Simulation summary

Compound  Space group  System  Theory  Lattice constant a [Å]  Lattice constant c [Å]  Density [g/cm³]  Mean distance to the nearest neighbour [Å]  Shortest distance from Hf to its first shell of neighbours [Å]  Longest distance from Hf to its first shell of neighbours [Å]
Hf<sub>2</sub>ZrSe<sub>6</sub>  P-3m1, #164  -1.2% equibiaxial strain in (0001)  PBE+D3(BJ)  3.678  18.28  7.152  2.664  2.659  2.659